{"compound": "Cs2NaCdF6", "space_group": "Fm-3m", "system": "+3.6% (001) biaxial strain", "method": "hybrid DFT (HSE06)", "N(E) within ~0.2 eV of E_F [states/eV per atom]": 0.530, "E(ε) − E(0) [meV per atom]": 2.681, "half-trace of the in-plane stress tensor (compression negative) [GPa]": 1.619}